{"compound": "F₆RhY", "space_group": "R3̄, #148", "method": "DFT (PBEsol)", "Hill shear modulus [GPa]": 18.48, "E_Hill [GPa]": 34.62, "second-order elastic constant C11 [GPa]": 31.51, "second-order elastic constant C12 [GPa]": -16.79, "second-order elastic constant C13 [GPa]": 10.88}
{"compound": "Cu₃TiZn₄", "space_group": "P4/mmm, #123", "method": "SevenNet-l3i5 (machine-learned potential)", "remark": "doubtful: it relaxed to a cell whose proportions differ from the given one's by over 8%", "Hill shear modulus [GPa]": 26.83, "E_Hill [GPa]": 74.71, "second-order elastic constant C11 [GPa]": 142.7, "second-order elastic constant C12 [GPa]": 94.67, "second-order elastic constant C13 [GPa]": 108.4, "second-order elastic constant C33 [GPa]": 130.3}
{"compound": "CaB2C2", "space_group": "I4/mcm", "method": "r2SCAN meta-GGA", "Hill shear modulus [GPa]": 102.7, "E_Hill [GPa]": 248.2, "second-order elastic constant C11 [GPa]": 439.6, "second-order elastic constant C12 [GPa]": 227.0, "second-order elastic constant C13 [GPa]": 17.44}
{"compound": "As₄Ga₆PSb", "space_group": "Pmm2, #25", "method": "DFT (PBEsol)", "Hill shear modulus [GPa]": 41.79, "E_Hill [GPa]": 104.1, "Voigt-Reuss-Hill Poisson ratio ν_VRH": 0.246, "Vickers hardness predicted by an empirical model [GPa]": 6.310, "polycrystalline P-wave velocity [km/s]": 4.879}
{"compound": "ordered Al₀.₂₅Ga₀.₇₅P₀.₂₅As₀.₂₅Sb₀.₅", "space_group": "Pm, #6", "method": "DFT (PBEsol)", "Hill shear modulus [GPa]": 35.47, "E_Hill [GPa]": 89.38, "maximum zone-centre phonon frequency ω_max of the modelled cell [1/cm]": 378.7, "Ga₄PAsSb₂–Al₄PAsSb₂ mixing energy (Amm2 endmembers as reference) [meV/atom]": 2.534, "Voigt-Reuss-Hill Poisson ratio ν_VRH": 0.260, "Vickers hardness predicted by an empirical model [GPa]": 5.357}
{"compound": "CSbZr₂", "space_group": "P6₃/mmc, #194", "method": "SevenNet-l3i5 (machine-learned potential)", "Hill shear modulus [GPa]": 48.84, "E_Hill [GPa]": 130.9, "second-order elastic constant C11 [GPa]": 203.5, "second-order elastic constant C12 [GPa]": 98.13, "second-order elastic constant C13 [GPa]": 107.1, "second-order elastic constant C33 [GPa]": 200.2}
{"compound": "ordered Sn₂.₅Ge₁.₅C", "space_group": "Cm, #8", "method": "PET-OMat-S (machine-learned potential)", "Hill shear modulus [GPa]": 36.47, "E_Hill [GPa]": 91.39, "Voigt-Reuss-Hill Poisson ratio ν_VRH": 0.253, "Vickers hardness predicted by an empirical model [GPa]": 5.507, "polycrystalline P-wave velocity [km/s]": 4.341, "S-wave velocity of the polycrystalline material [km/s]": 2.497}
{"compound": "In₂P₃S₃Tl₃", "space_group": "Pmm2, #25", "method": "PET-OMat-S (machine-learned potential)", "Hill shear modulus [GPa]": 13.67, "E_Hill [GPa]": 35.37, "maximum zone-centre phonon frequency ω_max of the modelled cell [1/cm]": 316.3, "In₅P₃S₃–Tl₅P₃S₃ mixing energy (Pmm2 endmembers as reference) [meV/atom]": 9.423, "Voigt-Reuss-Hill Poisson ratio ν_VRH": 0.294, "polycrystalline P-wave velocity [km/s]": 2.956}
{"compound": "Co₆HfNbSc₄", "space_group": "I4/mmm, #139", "method": "SevenNet-0 (machine-learned potential)", "Hill shear modulus [GPa]": 18.92, "E_Hill [GPa]": 54.10, "second-order elastic constant C11 [GPa]": 172.4, "second-order elastic constant C12 [GPa]": 107.2, "second-order elastic constant C13 [GPa]": 109.7, "second-order elastic constant C33 [GPa]": 157.6}
{"compound": "FrRuCl4F2", "space_group": "P-1", "method": "DFT (PBEsol)", "remark": "not the ground state", "Hill shear modulus [GPa]": 3.23, "E_Hill [GPa]": 8.34, "maximum zone-centre phonon frequency ω_max of the modelled cell [1/cm]": 601.0, "highest spin moment of any atom [μ_B]": 1.545, "Voigt-Reuss-Hill Poisson ratio ν_VRH": 0.292, "polycrystalline P-wave velocity [km/s]": 1.644}
{"compound": "BaLiSb", "space_group": "P4/nmm, #129", "method": "PET-MAD-S 1.6 (machine-learned potential)", "Hill shear modulus [GPa]": 20.81, "E_Hill [GPa]": 51.05, "second-order elastic constant C11 [GPa]": 61.96, "second-order elastic constant C12 [GPa]": 15.00, "second-order elastic constant C13 [GPa]": 19.58, "second-order elastic constant C33 [GPa]": 48.61}
{"compound": "AgLiMoO₄", "space_group": "I4̄, #82", "method": "DFT (PBEsol)", "Hill shear modulus [GPa]": 10.08, "E_Hill [GPa]": 27.82, "second-order elastic constant C11 [GPa]": 46.07, "second-order elastic constant C12 [GPa]": 27.99, "second-order elastic constant C13 [GPa]": 39.22}
{"compound": "Ag₂BePbS₄", "space_group": "I4̄, #82", "method": "PET-OMAD-S (machine-learned potential)", "Hill shear modulus [GPa]": 17.09, "E_Hill [GPa]": 46.96, "second-order elastic constant C11 [GPa]": 81.43, "second-order elastic constant C12 [GPa]": 57.52, "second-order elastic constant C13 [GPa]": 54.73, "second-order elastic constant C33 [GPa]": 67.83}
{"compound": "AgAl₂LiS₄", "space_group": "I4̄2m, #121", "method": "DFT (PBEsol)", "Hill shear modulus [GPa]": 21.96, "E_Hill [GPa]": 58.81, "second-order elastic constant C11 [GPa]": 80.32, "second-order elastic constant C12 [GPa]": 59.67, "second-order elastic constant C13 [GPa]": 47.22, "second-order elastic constant C33 [GPa]": 80.15}
{"compound": "Ge4SeTe3", "space_group": "Cmmm", "method": "PET-MAD-S 1.6 (machine-learned potential)", "Hill shear modulus [GPa]": 37.56, "E_Hill [GPa]": 90.78, "Voigt-Reuss-Hill Poisson ratio ν_VRH": 0.208, "polycrystalline P-wave velocity [km/s]": 4.090, "S-wave velocity of the polycrystalline material [km/s]": 2.482, "Debye temperature from elastic constants [K]": 277.0}
{"compound": "As₄Ga₅N", "space_group": "R3m, #160", "method": "PET-OMAD-S (machine-learned potential)", "Hill shear modulus [GPa]": 33.48, "E_Hill [GPa]": 87.30, "second-order elastic constant C11 [GPa]": 116.2, "second-order elastic constant C12 [GPa]": 61.52, "second-order elastic constant C13 [GPa]": 38.97, "second-order elastic constant C33 [GPa]": 157.2}
{"compound": "P₂Si₂TaV", "space_group": "P4mm, #99", "method": "PET-OMat-S (machine-learned potential)", "Hill shear modulus [GPa]": 117.8, "E_Hill [GPa]": 287.4, "second-order elastic constant C11 [GPa]": 317.5, "second-order elastic constant C12 [GPa]": 112.8, "second-order elastic constant C13 [GPa]": 81.62, "second-order elastic constant C33 [GPa]": 354.6}
{"compound": "V3Mn6AlGa2", "space_group": "Immm", "method": "SevenNet-0 (machine-learned potential)", "Hill shear modulus [GPa]": 36.98, "E_Hill [GPa]": 103.1, "maximum zone-centre phonon frequency ω_max of the modelled cell [1/cm]": 326.0, "VMn₂Ga–VMn₂Al mixing energy (Fm3̄m endmembers as reference) [meV/atom]": -6.404, "Voigt-Reuss-Hill Poisson ratio ν_VRH": 0.394, "polycrystalline P-wave velocity [km/s]": 5.374}
{"compound": "Au₂BaSn", "space_group": "R3̄m, #166", "method": "SevenNet-0 (machine-learned potential)", "Hill shear modulus [GPa]": 15.23, "E_Hill [GPa]": 41.65, "second-order elastic constant C11 [GPa]": 77.08, "second-order elastic constant C12 [GPa]": 48.18, "second-order elastic constant C13 [GPa]": 41.58, "second-order elastic constant C33 [GPa]": 61.77}
{"compound": "Ge₃S₂Sn₃Te₄", "space_group": "Cm, #8", "method": "DFT (PBEsol)", "Hill shear modulus [GPa]": 25.31, "E_Hill [GPa]": 62.54, "Voigt-Reuss-Hill Poisson ratio ν_VRH": 0.235, "polycrystalline P-wave velocity [km/s]": 3.486, "S-wave velocity of the polycrystalline material [km/s]": 2.051, "Debye temperature from elastic constants [K]": 227.2}
{"compound": "AgCo₂Y", "space_group": "P4/mmm, #123", "method": "MACE-MPA-0 (machine-learned potential)", "Hill shear modulus [GPa]": 40.84, "E_Hill [GPa]": 108.6, "second-order elastic constant C11 [GPa]": 153.9, "second-order elastic constant C12 [GPa]": 76.16, "second-order elastic constant C13 [GPa]": 94.35, "second-order elastic constant C33 [GPa]": 120.7}
{"compound": "RhTiZr₂", "space_group": "P4/mmm, #123", "method": "PET-OMat-S (machine-learned potential)", "Hill shear modulus [GPa]": 40.67, "E_Hill [GPa]": 109.7, "second-order elastic constant C11 [GPa]": 169.9, "second-order elastic constant C12 [GPa]": 112.2, "second-order elastic constant C13 [GPa]": 92.69, "second-order elastic constant C33 [GPa]": 156.6}
{"compound": "Hg₂MgS₃", "space_group": "P3m1, #156", "method": "DFT (PBEsol)", "Hill shear modulus [GPa]": 16.10, "E_Hill [GPa]": 44.26, "second-order elastic constant C11 [GPa]": 82.58, "second-order elastic constant C12 [GPa]": 51.76, "second-order elastic constant C13 [GPa]": 43.53, "second-order elastic constant C33 [GPa]": 86.98}
{"compound": "TiAuAl", "space_group": "Immm", "method": "PET-OMAD-S (machine-learned potential)", "Hill shear modulus [GPa]": 55.92, "E_Hill [GPa]": 146.8, "Voigt-Reuss-Hill Poisson ratio ν_VRH": 0.313, "polycrystalline P-wave velocity [km/s]": 4.656, "S-wave velocity of the polycrystalline material [km/s]": 2.430, "Debye temperature from elastic constants [K]": 322.0}
{"compound": "ordered AlP₀.₈As₀.₂", "space_group": "I4̄m2, #119", "method": "PET-OMat-S (machine-learned potential)", "Hill shear modulus [GPa]": 45.38, "E_Hill [GPa]": 114.3, "second-order elastic constant C11 [GPa]": 149.0, "second-order elastic constant C12 [GPa]": 31.34, "second-order elastic constant C13 [GPa]": 58.46, "second-order elastic constant C33 [GPa]": 120.0}
{"compound": "AlGaNP", "space_group": "P3m1, #156", "method": "PET-OMat-S (machine-learned potential)", "Hill shear modulus [GPa]": 52.71, "E_Hill [GPa]": 134.2, "second-order elastic constant C11 [GPa]": 163.8, "second-order elastic constant C12 [GPa]": 54.74, "second-order elastic constant C13 [GPa]": 56.04, "second-order elastic constant C33 [GPa]": 238.8}
{"compound": "MgMo2S4", "space_group": "Fd-3m", "method": "PET-MAD-S 1.6 (machine-learned potential)", "Hill shear modulus [GPa]": 5.07, "E_Hill [GPa]": 14.96, "second-order elastic constant C11 [GPa]": 106.1, "second-order elastic constant C12 [GPa]": 95.51, "second-order elastic constant C44 [GPa]": 4.92, "Voigt-Reuss-Hill Poisson ratio ν_VRH": 0.475}
{"compound": "Al₆AsN₅", "space_group": "P31m, #157", "method": "DFT (PBEsol)", "Hill shear modulus [GPa]": 93.42, "E_Hill [GPa]": 236.2, "maximum zone-centre phonon frequency ω_max of the modelled cell [1/cm]": 715.4, "AlN–AlAs mixing energy (P63mc endmembers as reference) [meV/atom]": 155.1, "Voigt-Reuss-Hill Poisson ratio ν_VRH": 0.264, "polycrystalline P-wave velocity [km/s]": 9.055}
{"compound": "ordered In₀.₂₅Al₀.₇₅P₀.₇₅Sb₀.₂₅", "space_group": "P3m1, #156", "method": "rVV10", "Hill shear modulus [GPa]": 35.30, "E_Hill [GPa]": 89.50, "second-order elastic constant C11 [GPa]": 115.2, "second-order elastic constant C12 [GPa]": 42.37, "second-order elastic constant C13 [GPa]": 31.21}
{"compound": "AlCu₄Ta", "space_group": "F4̄3m, #216", "method": "EAM (force field)", "Hill shear modulus [GPa]": 49.66, "E_Hill [GPa]": 129.7, "second-order elastic constant C11 [GPa]": 158.8, "second-order elastic constant C12 [GPa]": 87.98, "second-order elastic constant C44 [GPa]": 62.28, "Voigt-Reuss-Hill Poisson ratio ν_VRH": 0.306}
{"compound": "Ba2YAuO6", "space_group": "Fm-3m", "method": "MACE-MPA-0 (machine-learned potential)", "Hill shear modulus [GPa]": 58.91, "E_Hill [GPa]": 153.4, "second-order elastic constant C11 [GPa]": 243.1, "second-order elastic constant C12 [GPa]": 72.40, "second-order elastic constant C44 [GPa]": 45.80, "Voigt-Reuss-Hill Poisson ratio ν_VRH": 0.302}
{"compound": "GaMgPd₂", "space_group": "Cmcm, #63", "method": "PET-OMat-S (machine-learned potential)", "Hill shear modulus [GPa]": 25.27, "E_Hill [GPa]": 70.65, "Voigt-Reuss-Hill Poisson ratio ν_VRH": 0.398, "polycrystalline P-wave velocity [km/s]": 4.253, "S-wave velocity of the polycrystalline material [km/s]": 1.751, "Debye temperature from elastic constants [K]": 236.8}